Crystal  Space group  Method  Remark  Top optical phonon [cm-1]
orthorhombic Au<sub>3</sub>Hf  No. 59  r2SCAN  without LO-TO splitting  156